Computed values

DFT-HSE06 run on scandium copper rhodium silicide Sc₂CuRh₃Si₄ (space group C222) finished: volume = 15.1 Å^3/atom
DFT-PBEsol run on CuAl3As2Te2 (space group P-4m2) finished: wavenumber of the lowest-lying optical phonon at the Brillouin zone centre (negative if imaginary) = 49.60 cm^-1